crystal & space group & system & theory & remark & result \\
\hline
Ca$_{2}$Zr$_{3}$O$_{8}$ & C2/m & Al$_{\mathrm{Zr}}$ defect, site 2a at 0 0 0 & r²SCAN with HSE06 band edges & - & HR factor S, lower limit (e⁻ capture, charge state 0) 23.1 \\
Ba$_{3}$Sb$_{2}$O & Pbam & N$_{\mathrm{O}}$ defect & r²SCAN+rVV10 with HSE06 band edges & - & HR factor S, lower limit (e⁻ capture, charge state 0) 12.4 \\
lanthanum zirconium oxide & C2/m & Zr$_{\mathrm{La}}$ defect & r²SCAN with HSE06 band edges & further charges may be stable & lower bound on the Huang–Rhys factor S for hole capture in charge state 0 15.2 \\